{"compound": "Ag3PdCu2Sn2", "space_group": "Amm2", "method": "PBEsol", "DOS within ~0.2 eV of EF [states/eV per atom]": 0.338}
{"compound": "Co2N", "space_group": "Pnnm", "method": "r2SCAN", "longest center-to-vertex distance in the N coordination polyhedron [Å]": 1.880}
{"compound": "MgZrMn4", "space_group": "F-43m", "method": "HSE06", "DOS within ~0.2 eV of EF [states/eV per atom]": 0.580}
{"compound": "Cs3Ag2Br", "space_group": "P4/mmm", "method": "r2SCAN", "remark": "doubtful", "me* [m0]": 0.35}
{"compound": "ScInSe2", "space_group": "P6_3/mmc", "system": "-2% biaxial strain in the (0001) plane", "method": "HSE06", "lowest zone-center optical phonon frequency (negative if imaginary) [cm^-1]": 36.40}
{"compound": "Zn2Sn2As3Sb", "space_group": "C2", "system": "-2.4% biaxial strain in the (001) plane", "method": "SG4", "atomic volume [Å³/atom]": 25.7}
{"compound": "CaZn3Al", "space_group": "I4mm", "system": "at 2 GPa", "method": "r2SCAN", "lattice parameter a [Å]": 4.191, "cell parameter along the c axis [Å]": 10.53, "calculated density [g/cm^3]": 4.727, "mean NN distance [Å]": 2.631, "average Zn-site bond length (first coordination sphere) [Å]": 2.511}
{"compound": "FeMoAl", "space_group": "P-3m1", "method": "EAM (force field)", "remark": "not the ground state; doubtful: it relaxed to a cell whose proportions differ from the given one's by over 8%", "C44 [GPa]": 33.44, "max. Γ phonon freq. (computed cell) [cm^-1]": 320.6, "ΔH_mix relative to Fe2Al (P-3m1) and Mo2Al (P-3m1) [meV/atom]": 10.79, "polycrystalline Poisson's ratio ν (Hill average)": 0.334, "speed of sound (longitudinal, polycrystalline) [km/s]": 5.169, "transverse elastic wave velocity in the polycrystal [km/s]": 2.580}
{"compound": "TiV2MoO6", "space_group": "R3", "system": "+2.4% biaxial strain in the (11-20) plane", "method": "PBEsol", "net magnetization [Bohr magnetons per atom]": 0.21}
{"compound": "Cu2ZnTiS2Se2", "space_group": "Fmm2", "method": "r2SCAN", "calculated VBM–CBM gap [eV]": 0.58}
{"compound": "NiAl4Sn", "space_group": "P4/mmm", "method": "PET-OMat-S (machine-learned potential)", "shear modulus (VRH average) [GPa]": 24.95, "isotropic Young's modulus in the Voigt–Reuss–Hill (VRH) scheme [GPa]": 66.99, "C11 [GPa]": 145.0, "C12 [GPa]": 36.60, "C13 [GPa]": 35.44, "C33 [GPa]": 133.0}
{"compound": "CaAlAsO", "space_group": "P6_3mc", "method": "SevenNet-0 (machine-learned potential)", "compression modulus [GPa]": 55}
{"compound": "HfTiZn", "space_group": "P4/nmm", "method": "r2SCAN", "atomic volume [Å³/atom]": 17.9}
{"compound": "Sr2MgAlIn2", "space_group": "Cm", "system": "+2.25% uniaxial strain along [010]", "method": "PBEsol", "DOS within ~0.2 eV of EF [states/eV per atom]": 0.429, "strain energy [meV/atom]": 2.881, "uniaxial normal stress (compression negative) [GPa]": 1.425}
{"compound": "Zr4CO3", "space_group": "P2/m", "method": "MACE-MPA-0 (machine-learned potential)", "remark": "doubtful: it relaxed to a cell whose proportions differ from the given one's by over 8%", "shear modulus (VRH average) [GPa]": 77.84, "isotropic Young's modulus in the Voigt–Reuss–Hill (VRH) scheme [GPa]": 207.1, "polycrystalline Poisson's ratio ν (Hill average)": 0.330, "speed of sound (longitudinal, polycrystalline) [km/s]": 6.667, "transverse elastic wave velocity in the polycrystal [km/s]": 3.355, "Debye temperature derived from elastic moduli [K]": 479.4}
{"compound": "wolframite-type gallium tantalate", "system": "-1% uniaxial strain along [100]", "method": "r2SCAN", "longest center-to-vertex distance in the Ga coordination polyhedron [Å]": 2.038, "mean ε_trans [%]": 0.360}